Calculated properties

the aqueous cleavage of the Si-P bond of SiH2(OH)-PH2 (a cluster model of phosphorus-doped silicon) by NH2O⁻ (3 further explicit waters, etchant at 1 mol/L, associative path) was studied in PBE0-D3(BJ)/SMD//B3LYP-D4 (remark: this method missed its lab check; the change with temperature is unreliable), where its log10 of the Eyring rate per bond in s⁻¹ (80 °C, 1 mol/L of etchant) equals 7.5.
HCOO(ads) on Rh(211) at a preadsorbed hfac coverage of 1.7 nm⁻² (1.78 nm² cell, hfac: hexafluoroacetylacetonate) was studied in r²SCAN+rVV10//rev-vdW-DF2 (remark: the same calculation in rev-vdW-DF2 missed its lab check on clean surfaces; the layer has a lower arrangement that the search missed; the search may have missed a lower arrangement of the layer; the slab's lower magnetic state isn't used; the clean surface's cell may differ in width), where its change in adsorption energy from the clean surface (positive if weaker) equals 0.01 eV.